Simulation summary

| Formula | Space group | System | Method | Remark | Result |
|---|---|---|---|---|---|
| rhodium monosilicide | #62 | diffusion of interstitial I, at rest I takes a site of Si and pushes that atom out, at the highest saddle for diffusion in three dimensions, I next to 3 Rh and 3 Si, host Rh/Si displaced off the lattice sites | r²SCAN | - | QTAIM atomic charge q(I) 0.14 e; iodine atomic volume V from Bader partitioning 19.8 Å³ |
| amorphous HfO2 surface with OH at an areal density of 6.7 nm⁻² | - | I atom (in I3Si; bonded to Si; one of 3 alike) of reacted SiI4 (split into I3Si (on O) and I (on Hf)), coverage 0.84 per nm² | r2SCAN on r2SCAN+rVV10 geometries | one small patch, and a learned potential made the glass; other products may be lower | atoms-in-molecules (AIM) charge on I in the ground state -0.49 e; Bader charge on I in the core-hole state, including the charge of the hole 0.07 e; Bader electrons gained by the adsorbate upon core-hole creation (overestimates the charge transfer) 0.15; peak-to-peak variation of the initial-state iodine 3d5/2 shift among like atoms 0.16 eV |
| CoSi | P213 | I migration by the interstitial mechanism, at rest I takes a site of Si and pushes that atom out, at the highest saddle for diffusion in three dimensions, I next to 4 Co and 2 Si, host Co/Si displaced off the lattice sites | r²SCAN | - | QTAIM atomic charge q(I) -0.47 e; iodine atomic volume V from Bader partitioning 17.5 Å³ |
| titanium disilicide | #70 | diffusion of interstitial I, at rest I takes a site of Si and pushes that atom out, at the highest saddle for diffusion in three dimensions, I next to 4 Si and 5 Ti, host Si displaced off the lattice sites | r²SCAN | - | QTAIM atomic charge q(I) -0.76 e; iodine atomic volume V from Bader partitioning 22.7 Å³ |